Simulation summary

PBEsol on HSE06 geometries run on zincite (ZnO), zinc-site platinum (Pt_Zn), charge +1, spin 1/2, about Cs symmetry, nucleus: Pt with 5 O at 2.03 to 2.21 Å, part of the defect and with the most spin (remark: transition-metal guests' couplings missed their lab check; the orbital term is left out, and may be large) finished: axial ¹⁹⁵Pt hyperfine coupling b (A∥ = a + 2b) = 193 MHz
DD-PBE0 on HSE06 geometries run on c-Si, aluminum–platinum defect pair (Al_Si–Pt_Si), charge 0, spin 1/2, about C1 symmetry, nucleus: Pt with 3 Si at 2.34 to 2.35 Å and 1 Al at 2.44 Å, part of the defect, 2.35 Å from the atom with the most spin (remark: transition-metal guests' couplings missed their lab check; the orbital term is left out, and may be large) finished: axial ¹⁹⁵Pt hyperfine coupling b (A∥ = a + 2b) = 234 MHz